bare W(110) surface, reaction [C6H13S]* + HfCl4 → Cl* + [C6H13S]HfCl3 at a full inhibitor layer of hexanethiol (bound by HexSH → C6H13S* + ½ H2; 6.1 per nm²), less one molecule per cell,, 1.48 nm² cell by rev-vdW-DF2//r2SCAN+rVV10 (remark: not checked against measurements; from a constrained structure, not a true saddle; the reference layer relaxed to a lower form; the top may be a constrained point on the way into the layer) => ETS relative to the separated reactants 1.86 eV